DFT results

Within DFT (r2SCAN), Sc$_2$MgAu$_3$ (space group No. 123) is found to have an average Bader volume of Sc of 10.8 Å3, an average Bader volume of Mg of 6.1 Å3 and an average Bader volume of Au of 28.5 Å3.

Within DFT (r2SCAN), Ta$_2$V$_3$Ge (space group No. 166) is found to have an average Bader volume of Ta of 17.7 Å3, an average Bader volume of V of 12.2 Å3 and an average Bader volume of Ge of 17.6 Å3.

Within r2SCAN+rVV10, C9H4Ag2N2O3 (space group C2/c) is found to have an average Bader volume of Ag of 19.1 Å3, an average Bader volume of C of 11.2 Å3, an average Bader volume of O of 15.6 Å3, an average Bader volume of N of 13.5 Å3 and an average Bader volume of H of 6.1 Å3.

Within DFT (r2SCAN), CuCrTiS$_4$ (space group No. 3) is found to have an average Bader volume of Cu of 11.8 Å3, an average Bader volume of Cr of 9.5 Å3, an average Bader volume of Ti of 8.8 Å3 and an average Bader volume of S of 22.8 Å3.

MgHgSnS$_4$ (space group No. 74) was studied in DFT (r2SCAN), where its average Bader volume of Mg equals 5.6 Å3, its average Bader volume of Hg equals 25.0 Å3, its average Bader volume of Sn equals 15.0 Å3 and its average Bader volume of S equals 27.8 Å3.

BaSr$_2$ZrO$_5$ (space group No. 71) was studied in DFT (r2SCAN), where its average Bader volume of Ba equals 25.7 Å3, its average Bader volume of Sr equals 17.3 Å3, its average Bader volume of Zr equals 9.7 Å3 and its average Bader volume of O equals 15.8 Å3.

RbGaGeSe$_3$ (space group No. 63) was studied in r2SCAN+rVV10, where its average Bader volume of Rb equals 28.2 Å3, its average Bader volume of Ga equals 14.1 Å3, its average Bader volume of Ge equals 17.5 Å3 and its average Bader volume of Se equals 34.7 Å3.

LaVAs3 (space group Pbcm) was studied in DFT (r2SCAN), where its average Bader volume of La equals 21.5 Å3, its average Bader volume of V equals 10.6 Å3 and its average Bader volume of As equals 24.3 Å3.

La$_3$Ag$_2$Sn (space group No. 65) was studied in DFT (r2SCAN), where its average Bader volume of La equals 25.4 Å3, its average Bader volume of Ag equals 30.5 Å3 and its average Bader volume of Sn equals 36.7 Å3.

Sr$_3$Al$_2$Sn$_3$ (space group No. 63) was studied in DFT (r2SCAN), where its average Bader volume of Sr equals 21.9 Å3, its average Bader volume of Al equals 19.7 Å3 and its average Bader volume of Sn equals 44.3 Å3.

Within DFT (r2SCAN), Li3AuHg2In3 (space group P-62m) is found to have an average Bader volume of Li of 4.0 Å3, an average Bader volume of Au of 27.6 Å3, an average Bader volume of Hg of 33.0 Å3 and an average Bader volume of In of 25.7 Å3.

C$_{14}$H$_{24}$Cl$_2$N$_4$O$_{10}$ (space group No. 2) was studied in r2SCAN+rVV10, where its average Bader volume of C equals 9.5 Å3, its average Bader volume of H equals 4.7 Å3, its average Bader volume of O equals 17.5 Å3, its average Bader volume of N equals 12.4 Å3 and its average Bader volume of Cl equals 5.5 Å3.

RbVP2S7 (space group C2) was studied in r2SCAN+rVV10, where its average Bader volume of Rb equals 28.3 Å3, its average Bader volume of V equals 9.9 Å3, its average Bader volume of P equals 10.2 Å3 and its average Bader volume of S equals 28.9 Å3.

Ba$_8$Rh$_3$Pd (space group No. 166) was studied in r2SCAN+rVV10, where its average Bader volume of Ba equals 41.7 Å3, its average Bader volume of Rh equals 40.7 Å3 and its average Bader volume of Pd equals 41.9 Å3.

Within DFT (r2SCAN), Hf$_2$Ta$_2$Al$_3$ (space group No. 191) is found to have an average Bader volume of Hf of 16.4 Å3, an average Bader volume of Ta of 20.7 Å3 and an average Bader volume of Al of 16.6 Å3.

Within r2SCAN+rVV10, C10H7BrN2O2 (space group P-1) is found to have an average Bader volume of C of 9.7 Å3, an average Bader volume of H of 5.7 Å3, an average Bader volume of O of 16.5 Å3, an average Bader volume of N of 13.5 Å3 and an average Bader volume of Br of 36.0 Å3.

Fe2SbS3 (space group Pm) was studied in DFT (r2SCAN), where its average Bader volume of Fe equals 9.9 Å3, its average Bader volume of Sb equals 20.4 Å3 and its average Bader volume of S equals 18.6 Å3.

Within r2SCAN+U, Ba$_3$YTi$_2$O$_8$ (space group No. 2) is found to have an average Bader volume of Ba of 23.2 Å3, an average Bader volume of Y of 11.9 Å3, an average Bader volume of Ti of 9.4 Å3 and an average Bader volume of O of 14.5 Å3.

Ca2Pd3CuSb4 (space group P-4m2) was studied in DFT (r2SCAN), where its average Bader volume of Ca equals 15.2 Å3, its average Bader volume of Pd equals 23.1 Å3, its average Bader volume of Cu equals 16.4 Å3 and its average Bader volume of Sb equals 26.9 Å3.

Within DFT (r2SCAN), ZrPd6Zn (space group P4/mmm) is found to have an average Bader volume of Zr of 12.2 Å3, an average Bader volume of Pd of 16.4 Å3 and an average Bader volume of Zn of 11.7 Å3.

Within DFT (r2SCAN), Ni$_3$Co$_2$Se$_8$ (space group No. 12) is found to have an average Bader volume of Ni of 10.6 Å3, an average Bader volume of Co of 10.1 Å3 and an average Bader volume of Se of 22.3 Å3.

RbPb$_2$P$_5$O$_{15}$ (space group No. 7) was studied in DFT (r2SCAN), where its average Bader volume of Rb equals 25.4 Å3, its average Bader volume of Pb equals 22.5 Å3, its average Bader volume of P equals 2.9 Å3 and its average Bader volume of O equals 16.2 Å3.

MnRuPt$_6$ (space group No. 12) was studied in DFT (r2SCAN), where its average Bader volume of Mn equals 9.6 Å3, its average Bader volume of Ru equals 13.2 Å3 and its average Bader volume of Pt equals 16.2 Å3.

Within DFT (r2SCAN), CaAu$_2$P (space group No. 8) is found to have an average Bader volume of Ca of 14.3 Å3, an average Bader volume of Au of 27.4 Å3 and an average Bader volume of P of 17.9 Å3.